Computed values

Crystal; Case; Theory; Remark; Result
near-interface hydrogen interstitial in SiO2/Si(001) model 3; d = 8.3 Å into Si from interface 1, 2-fold Si coordination for q = +1, 1-fold for q = -1; HSE06 hybrid DFT; "one site in one model; a metastable level; this method missed its lab check; includes rebonding"; "vertical charge transition level above the Si VBM (charge -1 → 0) 0.32 eV; relaxation energy after the vertical transition from charge -1 to 0 0.33 eV; configuration coordinate displacement ΔQ for the 0/-1 transition 5.0 amu^½ Å"
an O vacancy near the interface of Si4O5N2 on Si(001); 0.6 Å into the amorphous Si4O5N2 from interface 1, at a site bonded to 2 Si; HSE06 hybrid DFT; "one site in one model; one charge is only metastable; this method missed its lab check"; "vertical charge transition level above the Si VBM (charge -2 → -1) 0.95 eV; relaxation energy after the vertical transition from charge -2 to -1 0.99 eV; configuration coordinate displacement ΔQ for the -1/-2 transition 2.5 amu^½ Å"